amorphous SiO$_{2}$ with 4.1 OH groups per square nanometer, reaction O-SiH2(NEt2)* → O-SiH2(NHEt)* + CH2=CH2 (alkene elimination; following O-H* + SiH2(NEt2)2 → O-SiH2(NEt2)* + HNEt2; the grafted Si is bonded to one O of the surface), cell cross-section 1.45 nm² parallel to the surface
functional: r2SCAN+rVV10
remark: one patch of a glass that a learned potential made
formed O-H bond length in the final state (FS): 1.02 Å
formed N-H bond length in the final state (FS): 1.02 Å